crystal, symmetry, theory, mass density [g/cm3], energy relative to competing phases [meV per atom], cohesive energy (E_coh) [eV per atom], experiment
Ba2O5Sc2, #46, r2SCAN, 5.03, 33, 6.33, -
ordered Hf0.5Zr0.5O2, #115, r2SCAN, 8.25, 38, 7.64, -
InSbO4, P21/c, r²SCAN+rVV10, 6.86, -98, 4.60, InSbO4 (monoclinic): density = 6.89 g/cm³
HgS4Y2, #227, r²SCAN+rVV10, 4.76, 28, 4.88, -